Computed values

Crystal & Case & Theory & Remark & Frequency of the hardest optical Γ mode in the 40-atom cell with no LO-TO correction [cm⁻¹] \\
\hline
Na-doped KTaO$_{3}$ perovskite (6 Na replacing K per 8 f.u.) & one quasirandom arrangement, vanishing stress tensor, sp. gr. P42mc & PBEsol & not checked against measurements & 941 \\